Compound & Space group & Functional & V/N [A^3/atom] \\
\hline
Zn2F3I & No. 8 & vdW-DF3-opt1 & 21 \\